First-principles data

Q: What does PET-OMat-S (machine-learned potential) give for Sn substituting for In (10-fold site) in RhIn5 [I4/mcm] (1 in 20)?
A: The substitution energy E_sub is 0.15 eV.

Q: What does HSE06 give for the point defect In(Cd) (site 1 of 2) in Cd2Zn2Se3Te [R3m, rhombohedral] (1 in 8) (remark: doubtful: it includes the strain energy of another functional's geometry)?
A: The substitution energy E_sub is 1.16 eV.

Task: estimate the MACE-MPA-0 (machine-learned potential) result for the point defect Zr(Y) in Ba2CaYTe4 [P2/m, monoclinic] (1 in 4).
Answer: substitution energy E_sub 2.14 eV

Task: estimate the SevenNet-0 (machine-learned potential) result for the point defect Gd(Th) in Rb2CaThSe4 [P2/m, monoclinic] (1 in 4).
Answer: substitution energy E_sub 0.55 eV

Task: estimate the PBEsol result for the point defect Hg(Ga) (next to 5 Ga, 1 Sn and 6 Ti) in Ti4Ga5Sn [P4/m, tetragonal] (1 in 15).
Answer: substitution energy E_sub 0.83 eV

Q: What does PBEsol give for the point defect La(Y) in Y6MoO12 [R-3, rhombohedral] (1 in 12)?
A: The substitution energy E_sub is 0.59 eV.

Task: estimate the WC result for the point defect Ni(Nb) (3-fold site) in Ba5Nb4O15 [P-3m1, trigonal] (1 in 4) (remark: doubtful: it includes the strain energy of another functional's geometry).
Answer: substitution energy E_sub 9.78 eV

Q: What does PBEsol give for the point defect Ag(Mg) in SrMgAl4 [P-3m1, trigonal] (1 in 9)?
A: The substitution energy E_sub is 0.46 eV.

Q: What does r2SCAN+SOC give for the point defect W(Cu) in L10 AuCu [P4/mmm, tetragonal] (1 in 16)?
A: The substitution energy E_sub is 2.46 eV.

Task: estimate the PET-OMat-S (machine-learned potential) result for the point defect Sc(Ti) in TiMnCoPt [F-43m, cubic] (1 in 8).
Answer: substitution energy E_sub -0.23 eV

Task: estimate the PET-OMat-S (machine-learned potential) result for the point defect Rh(Sc) in thortveitite (Sc2Si2O7) (1 in 8).
Answer: substitution energy E_sub 8.38 eV

Task: estimate the SevenNet-0 (machine-learned potential) result for the point defect Ru(Al) (site 2 of 3) in MoAl5 [P6322, hexagonal] (1 in 40).
Answer: substitution energy E_sub -1.32 eV